Calculated properties

low-density amorphous InGaZnO4 (4.75 g/cm³), Zn atom (bonded to 4 O; 3.51 Å from the defect) at interstitial H (charge -1; as H on metal; nearest metals Ga at 1.6 Å, In at 2.3 Å, Zn at 2.7 Å, Ga at 3.0 Å and Ga at 3.0 Å)
functional: DFT-r2SCAN
remark: not checked against measurements; a learned potential made the glass; usually not the lowest form at this charge; includes a lasting rearrangement of the glass; without the cell's charged background, about 0.2 eV higher per unit of positive charge; with the core hole its sign may differ
Zn 1s XPS binding energy shift (initial-state approximation) referenced to the mean of all Zn sites in the defect-free film: -0.45 eV
change in the atom's initial-state Zn 1s binding energy on introducing the defect: -0.31 eV